hcp Tb (#194) by vdW-DF2 (remark: 4f moments left out) => spin moment of Tb 0.00 μB [lab value: ordered moment = 9.5 μB (hcp, for Tb, neutron diffraction)]